First-principles data

| Crystal | System | Functional | net unpaired spin inside the atomic Voronoi polyhedron [electrons] |
|---|---|---|---|
| m-HfO2 | Pd on the Hf site, charge -3, spin 1/2, about C1 symmetry, nucleus: Pd with 4 O at 2.09 to 2.26 Å, part of the defect and with the most spin | r²SCAN on HSE06 geometries | 0.736 |